{"formula": "amorphous InGaZnO4 (cooled at 270 K/ps)", "case": "Ga atom (bonded to 4 O at 1.83 to 1.85 Å), defect-free, quenched sample 1", "xc": "HSE06 on r2SCAN geometries", "remark": "such values missed their lab check; a learned potential made the glass", "⁷¹Ga C_Q [MHz]": -15.8}